When MeOH adsorbed on bare TiN(100) (coverage 0.86 per nm², intact) is calculated with vdW-DF2 (remark: the program warned about an electronic state), the shortest bond from adsorbate O to surface Ti is 2.32 Å. When missing O atom near the interface of amorphous HfO₂ with amorphous Al₂O₃ (3.0 Å into the amorphous HfO2 from interface 2, at a site bonded to 2 Hf) is calculated with HSE06 hybrid DFT (remark: one site in one model), the net spin moment (charge state +1) is 1 μB, the shortest distance across the vacancy, Hf-Hf (charge state +1) is 4.03 Å and the largest Hirshfeld spin of one atom, on Hf (charge state +1) is 0.46 μB. When the reaction SiCl2(g) → SiCl2* (addition to dangling bonds; the Si atom bridges the two sites) at neighbouring atoms of two dimers in one row (bare Si and bare Si) on clean Si(001)-2x1 (2.36 nm² cell) is calculated with rev-vdW-DF2//r2SCAN+rVV10 (remark: not checked against measurements; a state with two lone dangling bonds may have a lower, spin-polarized form), the reaction energy (from the separated reactants to the product) is -2.20 eV. We ran transition-state theory on HSE06-D3(BJ)//r2SCAN+rVV10 on the reaction O-H* + MoO2Cl2 → O-MoO2Cl* + HCl on OH-terminated monoclinic HfO₂(-111) (2.3 terminal and 2.3 bridging OH nm⁻²) (1.31 nm² cell, gas at 10 Pa) (remark: r2SCAN+rVV10 missed its lab check on sticking probabilities; a lower path may exist; with estimated vibrations) and found that its log10 of the net rate per site in s⁻¹, ignoring competing reactions (150 °C) is 4.3, its log10 of the net rate per site in s⁻¹, ignoring competing reactions (250 °C) is 4.2, its log10 of the net rate per site in s⁻¹, ignoring competing reactions (350 °C) is 4.2 and its log10 of the net rate per site in s⁻¹, ignoring competing reactions (450 °C) is 4.1. When the gas-phase reaction Ru(EtCp)Et(CO)2 + SiH4 → Ru(EtCp)H(CO)2 + SiH3Et is calculated with PBE0-D3(BJ) (remark: not checked against measurements), the reaction enthalpy at 298 K is -66.3 kJ/mol and the reaction entropy at 298 K and 1 bar is 37 J/(mol K). We ran LAK on r2SCAN geometries on a Zn atom (bonded to 4 O; 3.29 Å from the defect) at an O vacancy holding one H (charge -1; as H on metal; the missing O was bonded to 2 In and 2 Zn; nearest metals Zn at 2.0 Å, In at 2.1 Å, In at 2.3 Å, Zn at 2.4 Å and Ga at 2.7 Å) in amorphous indium gallium zinc oxide with an atomic ratio of In:Ga:Zn = 2:1:2 (remark: such values missed their lab check; a learned potential made the glass; it may ionize in a larger cell; metals trap two of the electrons, and in HSE06 such forms are almost never as stable as charge +1) and found that its quadrupole coupling C_Q of ⁶⁷Zn is 19.8 MHz. When the reaction In* + 3 F* + 3 SiCl4(g) → In vacancy + InCl3(g) + 3 SiFCl3(g) at a top In atom (originally bonded to 3 O and 3 F) on fluorinated bixbyite In2O3(111), with 3.4 F per nm² (1.78 nm² cell) is calculated with RPBE//r2SCAN+rVV10 (remark: r2SCAN+rVV10 missed its lab check on which materials etch), the overall reaction energy per atom removed is 0.81 eV. When Mo(CH3C(CH2)(CH3)N)((CH3)3CN)(N(CH3)2)2 adsorbed on Mo(111) is calculated with rev-vdW-DF2, the shortest bond from adsorbate Mo to surface Mo is 2.69 Å, the shortest bond from adsorbate C to surface Mo is 2.17 Å, the shortest bond from adsorbate N to surface Mo is 2.10 Å, the shortest bond from adsorbate H to surface Mo is 2.14 Å, the longest C-C bond length within the adsorbate is 1.56 Å and the longest Mo-N bond length within the adsorbate is 2.43 Å. When a Zr atom (in Cl3Zr; bonded to 3 Cl, and to 4 N of the surface) of the adsorbed product of the step N-H* + ZrCl4 → N-ZrCl3* + HCl on β-Si₃N₄ (0001) with surface densities of 6.0 nm⁻² for NH₂ and 6.0 nm⁻² for NH (coverage 0.67 per nm²) is calculated with r2SCAN+rVV10 (remark: the product may have lower forms), the shortest bond length Zr-Cl is 2.46 Å, the longest bond length Zr-Cl is 2.54 Å, the shortest bond length Zr-N (to the surface) is 2.11 Å, the longest bond length Zr-N (to the surface) is 2.53 Å and the height above the adsorbate-free surface's top heavy atom is 0.7 Å. We ran HSE06 on r2SCAN geometries on an O atom (bonded to 2 In and 2 Zn; 3.69 Å from the defect) at interstitial H (charge -1; as a hydroxyl; nearest metals Zn at 2.6 Å, In at 2.7 Å, In at 2.8 Å, Zn at 2.9 Å and Zn at 2.9 Å) in amorphous indium-zinc oxide (1:3 In:Zn) (remark: such values missed their lab check; a learned potential made the glass; it may ionize in a larger cell; metals trap two of the electrons, and in HSE06 such forms are almost never as stable as charge +1) and found that its quadrupole coupling C_Q of ¹⁷O is -2.41 MHz. When single Zr atom on freestanding single-vacancy (SV) graphene, one C atom removed (where it lands, in a periodic sheet of 71 atoms) is calculated with r2SCAN+rVV10, the work function (on the atom's side) is 3.33 eV. We ran r2SCAN-D4/SMD//B3LYP-D4 on the aqueous cleavage of the Si-Br bond of Si(SiH3)3-Br (a cluster model of silicon after a halogen's etch) by water (helped by HF) (3 further explicit waters, etchant at 1 mol/L, associative path) (remark: this method missed its lab check) and found that its Gibbs energy of the reactant complex relative to the separated reactants (25 °C) is 31.3 kJ/mol, its Gibbs energy of the intermediate relative to the separated reactants (adduct, 25 °C) is 29.8 kJ/mol and its Gibbs energy of the product complex relative to the separated reactants (25 °C) is 5.1 kJ/mol.